{"compound": "aqueous cleavage of the Si-C bond of Si(OH)3-C2H5 (a cluster model of a low-k film, as made or after a plasma) by OH⁻", "system": "3 additional explicit water molecules, 1 M etchant, associative mechanism", "method": "ωB97M-V/SMD//B3LYP-D4", "remark": "this method missed its lab check", "electronic energy of the entrance-channel complex relative to the separated-reactant asymptote [kJ mol⁻¹]": -74.6, "ΔE‡_el (separated reactants → TS1, Si-O bond formation) [kJ mol⁻¹]": -26.0, "electronic energy ΔE of the addition intermediate referenced to the free reactants [kJ mol⁻¹]": -47.1, "electronic energy of TS2 (Si-C bond cleavage and H transfer) relative to the separated reactants [kJ mol⁻¹]": 69.3, "ΔEel(separated reactants → product complex) [kJ mol⁻¹]": -168.2}
{"compound": "aqueous cleavage of the Si-Si bond of SiH-Si across the dimer of a nine-atom cage cut from Si(100) and capped with H (a cluster model of silicon) by water", "system": "in neat water with 3 additional explicit waters, direct route without adduct formation", "method": "ωB97M-V/SMD//B3LYP-D4", "remark": "this method missed its lab check", "electronic energy of the entrance-channel complex relative to the separated-reactant asymptote [kJ mol⁻¹]": -22.4, "electronic energy of the first transition state relative to the separated reactants (Si-O forms, Si-Si breaks and H transfer) [kJ/mol]": 62.5, "intermediate's electronic energy (after bond scission and attachment of a new group to the center) referenced to the reactants at infinite separation [kJ mol⁻¹]": 48.8, "second-step (2 H transfers) transition-state electronic energy relative to the reactants at infinite separation [kJ mol⁻¹]": 70.1, "ΔEel(separated reactants → product complex) [kJ mol⁻¹]": -76.8}
{"compound": "Si–Si bond oxidation in SiH2(SiH3)-SiH3 (Si cluster model) by aqueous ClO⁻", "system": "explicit solvation by 3 extra waters, 1 molar etchant, oxidation in more than one elementary step", "method": "ωB97M-V/SMD//B3LYP-D4", "remark": "this method missed its lab check", "electronic energy of the entrance-channel complex relative to the separated-reactant asymptote [kJ mol⁻¹]": -28.6, "ΔE‡_el (separated reactants → TS1, Si-O bond formation) [kJ mol⁻¹]": -10.0, "electronic energy ΔE of the addition intermediate referenced to the free reactants [kJ mol⁻¹]": -16.2, "electronic energy of the second transition state relative to the separated reactants (Si-O forms, Si-Si breaks and O-Cl breaks) [kJ/mol]": -1.4, "ΔEel(separated reactants → product complex) [kJ mol⁻¹]": -520.7}
{"compound": "water-induced Al–N bond scission in aqueous Al(OH)2(H2O)-NHAl(OH)2(H2O) (a molecular model of AlN)", "system": "microsolvated by 3 additional waters, hydrolysis in pure water", "method": "ωB97M-V/SMD//B3LYP-D4", "remark": "this method missed its lab check; includes the metal's uptake of water; the metal may hold too few waters; forms with a further bridge, which can be much lower, were left out", "electronic energy of the entrance-channel complex relative to the separated-reactant asymptote [kJ mol⁻¹]": -77.1, "ΔE‡ for Al–N cleavage relative to separated reactants [kJ mol⁻¹]": -13.0, "ΔEel(separated reactants → product complex) [kJ mol⁻¹]": -105.9}